beta-silicon carbide, V_C–V_C pair, 3C polytype, charge +1, spin 1/2, about Cs symmetry, nucleus: C with 4 Si at 1.87 to 1.90 Å, 1.87 Å from the atom with the most spin, mean of 2 alike, the lower in isotropic coupling's size of 2 such by DD-PBE0 on HSE06 geometries -> ¹³C Fermi contact term a 11.3 MHz, dipolar ¹³C hyperfine coupling constant T (A∥ = a_iso + 2T) 2.08 MHz, site spin magnetisation (Voronoi-cell integration) 0.020 electrons